With r2SCAN, we obtain for a neutral Hf vacancy in cubic Laves phase HfZn2 (supercell of 24 atoms) (remark: doubtful) a density of electronic states g(E) within roughly 0.4 eV on either side of the Fermi level of 0.654 states/eV per atom. Calculations on Na substituting for Ca in BaCaNb2O6 (P4mm) (1 in 4) with PBE yield a density of electronic states g(E) within roughly 0.4 eV on either side of the Fermi level of 0.252 states/eV per atom. Calculations on orthorhombic AuPTeI (Pmc2_1) with LDA yield a density of electronic states g(E) within roughly 0.4 eV on either side of the Fermi level of 0.425 states/eV per atom. Calculations on Cu on the Mn site in cubic MgMn (Pm-3m) (1 out of 16) with optB88-vdW yield a density of electronic states g(E) within roughly 0.4 eV on either side of the Fermi level of 0.928 states/eV per atom, a near-EF spin polarization of -3.97 %, a total spin magnetic moment of the cell of 4.093 μ_B and a largest atomic spin magnetic moment of 3.621 μ_B. With r2SCAN, we obtain for a neutral Ag vacancy (10-fold site) in monoclinic silver telluride (supercell of 24 atoms) a density of electronic states g(E) within roughly 0.4 eV on either side of the Fermi level of 0.294 states/eV per atom. Calculations on Te on the Se site in CdI2-type platinum diselenide (1 out of 18) with r2SCAN+SOC yield a density of electronic states g(E) within roughly 0.4 eV on either side of the Fermi level of 0.228 states/eV per atom. Calculations on Pd2GeSi (Pm) with PBE yield a density of electronic states g(E) within roughly 0.4 eV on either side of the Fermi level of 0.278 states/eV per atom. Calculations on Sn substituting for Si in FeB-type TiSi (Pnma) (1 in 16) with PBE yield a density of electronic states g(E) within roughly 0.4 eV on either side of the Fermi level of 0.414 states/eV per atom. Calculations on a neutral Bi antisite on the Si site in cubic Ca6BiSiN2 (Fm-3m) (supercell of 40 atoms) with rev-vdW-DF2 yield a density of electronic states g(E) within roughly 0.4 eV on either side of the Fermi level of 0.397 states/eV per atom. Calculations on a neutral Zr vacancy (next to 2 C and 4 N) in Zr2CN (P4/mmm) (32-atom cell) with PBE yield a density of electronic states g(E) within roughly 0.4 eV on either side of the Fermi level of 0.202 states/eV per atom. With r2SCAN+rVV10, we obtain for tetragonal ThOs2Si2 (I4/mmm) a density of electronic states g(E) within roughly 0.4 eV on either side of the Fermi level of 0.450 states/eV per atom. Calculations on Hg on the Al site (site 3 of 3) in D023 zirconium trialuminide (8.33% Hg doping) with PBEsol yield a density of electronic states g(E) within roughly 0.4 eV on either side of the Fermi level of 0.302 states/eV per atom. With optB88-vdW, we obtain for monoclinic Zr5CN4 (C2/m) a density of electronic states g(E) within roughly 0.4 eV on either side of the Fermi level of 0.295 states/eV per atom. Calculations on Ge substituting for C (next to 6 Ti) in Ti3NbAl2C2 (P3m1) (12.5% Ge) with PBE yield a density of electronic states g(E) within roughly 0.4 eV on either side of the Fermi level of 0.425 states/eV per atom. With PBEsol, we obtain for a neutral Al vacancy (site 3 of 3) in orthorhombic NbWAl6 (Cmmm) (supercell of 32 atoms) a density of electronic states g(E) within roughly 0.4 eV on either side of the Fermi level of 0.171 states/eV per atom. Calculations on a neutral Zr vacancy in tetragonal ZrNb2CN2 (I4/mmm) (supercell of 30 atoms) with PBEsol yield a density of electronic states g(E) within roughly 0.4 eV on either side of the Fermi level of 0.334 states/eV per atom.